{"compound": "Cu2Ag3", "space_group": "Immm", "system": "in the Au2Ag3 lattice", "method": "DFT-PBEsol", "density of states N(E) averaged over approximately E_F ± 0.2 eV [states/eV per atom]": 0.296}